hexagonal VNi3 (No. 194), (0001) facet, film 8.2 angstroms in thickness; HSE06 (remark: doubtful: it includes the strain energy of another functional's geometry); E_surf: 2.30 J/m²
tetragonal ZrSnO4 (No. 109); MACE-MPA-0 (machine-learned potential); volume: 13.1 Å^3/atom
FeRhPdZn (F-43m); PBEsol; bulk modulus K: 198 GPa
MgCuInTe3 (Cm), (010) surface, 4.4 Å film; PBEsol; CBM depth below vacuum: 3.68 eV
Hf4ZrC5 (I4/m); PBEsol; elastic stiffness coefficient c33: 531.3 GPa; elastic stiffness coefficient c44: 172.3 GPa; νH: 0.195; longitudinal acoustic velocity (polycrystalline average): 6.535 km/s; transverse acoustic velocity vT in polycrystalline form: 4.021 km/s; Debye temperature from elastic constants: 571.9 K
tetragonal TmVO4 (No. 141), (100) facet, film 3.5 angstroms in thickness; HSE06; CBM depth below vacuum: 3.28 eV
orthorhombic La2YPt4Ga3 (No. 21), neutral gallium-on-platinum antisite (Ga_Pt) (site 3 of 3), periodic cell with 30 atoms; PBEsol; mean radial shift ⟨Δr⟩ of the defect's first neighbours (negative if inward): 0.011 Å; largest displacement magnitude among host-lattice atoms: 0.128 Å
kapellasite (H6Cu3ZnO6Cl2), neutral oxygen vacancy defect (Vac_O), periodic cell with 36 atoms; r2SCAN; mean radial shift ⟨Δr⟩ of the defect's first neighbours (negative if inward): -1.102 Å; largest displacement magnitude among host-lattice atoms: 1.244 Å
MgAl2O4 (I41/amd), Pt substituting for Al, 1 in 8; HSE06 (remark: doubtful); calculated largest eigenvalue gap in the neighborhood of the Fermi level: 2.154 eV
tetragonal Mg3Y2 (No. 123); PBEsol; density of states within about 0.4 eV of the Fermi energy: 0.842 states/eV per atom
rhombohedral Ga4N3P (No. 160), neutral gallium vacancy defect (Vac_Ga) (site 2 of 4), relative to the pure elements, supercell of 32 atoms; rev-vdW-DF2 (remark: doubtful: it includes the strain energy of another functional's geometry); energy of formation: 4.52 eV
orthorhombic RuCo2 (No. 71); PBEsol; volume: 11.1 Å^3/atom